First-principles data

Q: What does SCAN give for ThSi2-type yttrium disilicide (I4₁/amd, No. 141)?
A: The density of states within about 0.2 eV of the Fermi level is 0.408 states/eV per atom.

Q: What does rev-vdW-DF2 give for AlB2N3 (Cm) (at 10 GPa)?
A: The volume is 8.3 Å³ per atom.

Task: estimate the HSE06+D3(BJ) result for In2 S1 Sb2 Se1 Te4 (P2/m, No. 10) (remark: without LO-TO splitting).
Answer: highest zone-center phonon 204 cm⁻¹

Task: estimate the PBEsol result for MgScAg4 (F-43m).
Answer: density of states within about 0.4 eV of the Fermi level 0.552 states/eV per atom, shear modulus (Hill average) 37.07 GPa, Young's modulus (Hill average) 98.43 GPa, elastic constant C11 130.1 GPa, elastic constant C12 77.85 GPa and elastic constant C44 46.86 GPa

Q: What does MS2 give for Mg2RuPtCu4 (I4/mmm)?
A: The magnetic moment is 0.13 μB per atom.

Q: What does LDA give for In7AlP8 (F-43m)?
A: The electron effective mass is 0.07 electron masses.

Q: What does MACE-MPA-0 (machine-learned potential) give for γ-cesium lead iodide (+1% (001) biaxial strain)?
A: The lowest optical phonon at the zone centre (negative if imaginary) is 14.79 cm⁻¹.

Task: estimate the r2SCAN result for Ge2 Nb1 O6 Sc1 (Amm2, No. 38).
Answer: hole mass (harmonic mean over directions) 0.866 m_e, shear modulus (Hill average) 34.87 GPa, Young's modulus (Hill average) 92.90 GPa, Poisson's ratio (Hill average) 0.332 and longitudinal speed of sound in a polycrystal 5.476 km/s